DFT results

β-Ga2O3, substitutional K impurity at the Ga site, charge +1, spin 3/2, on the Ga site with 4 O at a mean 1.84 Å, about C1 symmetry, nucleus: Ga with 6 O at 1.93 to 2.09 Å, 1.98 Å from the atom with the most spin / r²SCAN on HSE06 geometries (remark: a lower, rearranged state exists) / quadrupole coupling eQVzz/h of ⁶⁹Ga 12.2 MHz / net spin on the atom (in its Voronoi cell) -0.008 electrons